At the r2SCAN+rVV10 level, orthorhombic CrAgCsF₆ (Imma) shows a largest site-resolved magnetic moment of 2.09 Bohr magnetons, a net magnetization of 0.16 T, a Fermi-level spin polarization magnitude of 100 % and an energy by which FM order is favored over the best competing order of 23 meV per magnetic atom.